Computed values

| Compound | Space group | Case | Functional | Result |
|---|---|---|---|---|
| RhAgP2O8 | C2/m, no. 12 | neutral O monovacancy (VO) (site 2 of 3), 36-atom cell, μi = μi(pure element) | MACE-MPA-0 (machine-learned potential) | formation enthalpy 2.7 eV |
| titanium niobium oxide (TiNbO4) | - | (110) slab, ~7 Å thick ({100} of the parent tetragonal lattice), outermost O replaced by S | HSE | calculated Eg 0.0 eV |
| Y6PAs5 | C2/m, no. 12 | - | HISS | electronic density of states near the Fermi level (within about 0.4 eV) 0.042 states/eV per atom |
| yttrium carbide (Y3C) | Immm, no. 71 | - | r²SCAN | electronic density of states near the Fermi level (within about 0.2 eV) 1.143 states/eV per atom; Fermi velocity averaged over the Fermi surface 2.141 10⁵ m/s |